Simulation summary

monoclinic ZrO2 (space group P21/c), Ir on Zr's site, charge +2, spin 3/2, about C1 symmetry, nucleus: O with 1 Ir at 1.93 Å and 2 Zr at 2.14 Å, 1.93 Å from the atom with the most spin by r2SCAN on HSE06 geometries (remark: in a test radical the isotropic part was over 25% off the all-electron value) => isotropic ¹⁷O hyperfine constant A_iso -6.44 MHz, anisotropic ¹⁷O hyperfine coupling constant b (A∥ = a + 2b) -5.27 MHz
alpha-Al2O3 (space group R-3c), F on O's site next to Y on Al's site, charge 0, spin 1/2, about C1 symmetry, nucleus: O with 4 Al at 1.85 to 1.96 Å, 3.53 Å from the atom with the most spin by DD-PBE0 on HSE06 geometries (remark: this charge is never the stable one) => isotropic ¹⁷O hyperfine constant A_iso -64.3 MHz, anisotropic ¹⁷O hyperfine coupling constant b (A∥ = a + 2b) -4.38 MHz, ¹⁷O C_Q 1.82 MHz, net unpaired spin inside the atomic Voronoi polyhedron 0.043 electrons
baddeleyite-type HfO2, Sc at the Hf position (ScHf), charge +1, spin 1, about C1 symmetry, nucleus: O with 3 Hf at 2.04 to 2.14 Å, 2.71 Å from the atom with the most spin by DFT-HSE06 (remark: a lower, rearranged state exists) => isotropic ¹⁷O hyperfine constant A_iso -3.02 MHz, anisotropic ¹⁷O hyperfine coupling constant b (A∥ = a + 2b) -3.31 MHz, ¹⁷O C_Q 0.65 MHz, EFG asymmetry parameter η 0.80, net unpaired spin inside the atomic Voronoi polyhedron 0.037 electrons, spin-up minus spin-down s occupation in the atom's PAW sphere 0.001 electrons
HfZrO4 (space group Pc), La on Zr's site next to Ta on Hf's site, polar orthorhombic phase, Hf and Zr in alternate (001) planes, charge +1, spin 1/2, about C1 symmetry, nucleus: O with 2 Zr at 2.03 to 2.18 Å and 1 Hf at 2.13 Å, 4.56 Å from the atom with the most spin by DFT-HSE06 (remark: a lower, rearranged state exists) => isotropic ¹⁷O hyperfine constant A_iso -2.49 MHz, anisotropic ¹⁷O hyperfine coupling constant b (A∥ = a + 2b) -3.05 MHz, ¹⁷O C_Q 1.40 MHz, EFG asymmetry parameter η 0.76, net unpaired spin inside the atomic Voronoi polyhedron 0.017 electrons, p-projected spin magnetization within the atom's PAW sphere 0.015 electrons